DFT results

According to rev-vdW-DF2, the band of the symmetric Si-O stretch of O bonded to C and Si (mixed with the skeletal bend at Si bonded to C and three O; one mode per cell) at the reacting site after the step O-H* + Si(nPr)(OMe)3 → O-Si(nPr)(OMe)2* + MeOH on α-cristobalite SiO<sub>2</sub>(101) slab bearing 4.9 single silanols (≡Si-OH) per square nanometer of surface (A<sub>cell</sub> = 1.6 nm²) (remark: such values missed their lab check in r2SCAN+rVV10; the product may have lower forms) has a wave number (harmonic) of 750 cm⁻¹. At the PBEsol level, the band of the twist of CH2 bonded to C and N (3 modes per cell) at the reacting site after the step Si-H* + Hf(NEtMe)4 → Si-Hf(NEtMe)3* + HNEtMe on Si(111) with a full monolayer of H in on-top sites (A<sub>cell</sub> = 1.2 nm²) (remark: the product may have lower forms) shows a harmonic vibrational frequency (intensity-weighted average) of 1277 cm⁻¹.